rock-salt MgO with 2 Be for Mg in 16 formula units, one quasi-random cell, (111) film clamped to the lattice of VN, space group P1, pseudocubic axes a ≤ b ≤ c, single domain at 0 K and fixed strain by DFT-PBEsol (remark: the same calculation in r2SCAN+rVV10 missed its lab check; r2SCAN+rVV10 misses the rise in permittivity seen in real (Be,Mg)O films) -> isotropic average of the static dielectric tensor 10.4, static out-of-plane permittivity 9.96, static k-value in the a direction 9.92, static dielectric constant along b 10.3, static permittivity parallel to the c axis 10.9
layered hexagonal phase of AlN containing zinc at 4.17% and silicon at 4.17% of the cation sites, constrained to stay flat, fully relaxed, single Al44Zn2Si2N48 SQS by r2SCAN+rVV10 (remark: not checked against measurements) -> a-axis lattice parameter 3.286 angstrom, c 4.155 angstrom